Computed values

an O vacancy in amorphous InGaZnO4 of low density (5.53 g/cm³), 168-atom sample no. 8; HSE06 (remark: a learned potential made the glass; not checked against measurements; the RPA puts such levels lower in energy); (+2/0) charge transition level below the conduction band minimum, between the most stable site of each charge state 0.15 eV